DFT results

| Formula | Space group | System | experimental value | Method | Conduction-band effective mass [m_0] |
|---|---|---|---|---|---|
| titanium dioxide | P6₃/mmc, no. 194 | - | TiO2 (anatase, I41/amd): electron mass = 1 m_e (single crystal) | r2SCAN | 1.03 |
| TiZrSnS6 | R-3 | R-3 order with 100% unlike pairs | - | r2SCAN+rVV10 | 0.76 |
| BaAl2O4 | P6322 | +2.4% biaxial strain in the (0001) plane | - | optPBE-vdW | 0.44 |
| Pb₂AlBiO₆ | Fm3̄m, no. 225 | - | - | PBEsol | 0.22 |